Q: What does r2SCAN+rVV10 give for C14H11Br2N (P21)?
A: The stiffness coefficient c44 is 6.7 GPa, the stiffness coefficient c55 is 3.8 GPa, the stiffness coefficient c66 is 3.9 GPa, the stiffness coefficient c15 is -0.7 GPa, the stiffness coefficient c25 is -0.9 GPa and the stiffness coefficient c35 is 3.8 GPa.

Task: estimate the DFT-r2SCAN result for La4ZnGaN (Cmcm).
Answer: stiffness coefficient c44 17.2 GPa, stiffness coefficient c55 43.1 GPa and stiffness coefficient c66 17.1 GPa

Q: What does DFT-r2SCAN give for Yb2IrGe2 (C2/m)?
A: The stiffness coefficient c44 is 49.7 GPa, the stiffness coefficient c55 is 51.1 GPa, the stiffness coefficient c66 is 42.4 GPa, the stiffness coefficient c15 is -4.4 GPa, the stiffness coefficient c25 is 5.9 GPa and the stiffness coefficient c35 is 8.3 GPa.

Q: What does r2SCAN+U give for MnAsO4 (Cmmm)?
A: The stiffness coefficient c11 is 532 GPa, the stiffness coefficient c12 is 5.2 GPa, the stiffness coefficient c13 is 181 GPa, the stiffness coefficient c22 is 193 GPa, the stiffness coefficient c23 is 77.1 GPa and the stiffness coefficient c33 is 528 GPa.

Q: What does DFT-r2SCAN give for Pd8PtSb2 (Immm)?
A: The stiffness coefficient c44 is 75.5 GPa, the stiffness coefficient c55 is 43.8 GPa and the stiffness coefficient c66 is 51.0 GPa.

Task: estimate the r2SCAN+rVV10 result for Ba2NiAs2 (C2/m).
Answer: stiffness coefficient c11 92.5 GPa, stiffness coefficient c12 28.0 GPa, stiffness coefficient c13 33.8 GPa, stiffness coefficient c22 94.7 GPa, stiffness coefficient c23 29.5 GPa and stiffness coefficient c33 88.2 GPa

Q: What does r2SCAN+rVV10 give for (NS2)(AsF6) (C2/m)?
A: The stiffness coefficient c44 is 10.5 GPa, the stiffness coefficient c55 is 13.7 GPa, the stiffness coefficient c66 is 2.6 GPa, the stiffness coefficient c15 is 10.2 GPa, the stiffness coefficient c25 is -2.0 GPa and the stiffness coefficient c35 is 3.9 GPa.

Task: estimate the DFT-r2SCAN result for Ta2O5 (C2/m).
Answer: stiffness coefficient c46 1.4 GPa

Q: What does DFT-r2SCAN give for NiGa2 (Fm-3m)?
A: The stiffness coefficient c11 is 173 GPa, the stiffness coefficient c12 is 98.1 GPa and the stiffness coefficient c44 is 49.2 GPa.

Task: estimate the r2SCAN+rVV10 result for C22H28Cd2Cl2N4O6 (P-1).
Answer: stiffness coefficient c45 1.5 GPa, stiffness coefficient c46 -0.4 GPa and stiffness coefficient c56 1.3 GPa

Task: estimate the DFT-r2SCAN result for HoRuSi (Pnma).
Answer: stiffness coefficient c44 70.1 GPa, stiffness coefficient c55 46.6 GPa and stiffness coefficient c66 85.4 GPa

Task: estimate the DFT-r2SCAN result for CaLa2Co4Ga2 (C2/m).
Answer: stiffness coefficient c11 115 GPa, stiffness coefficient c12 35.8 GPa, stiffness coefficient c13 41.3 GPa, stiffness coefficient c22 144 GPa, stiffness coefficient c23 58.1 GPa and stiffness coefficient c33 142 GPa